First-principles data

## ZrTi3NbN5 (I4mm), +3% biaxial strain in the (001) plane, other dimensions held
PBE results
⟨d_NN⟩: 2.128 Å
minimum first-shell coordination distance d_min of Ti: 2.066 Å
distance from Ti to its farthest first-shell neighbor: 2.253 Å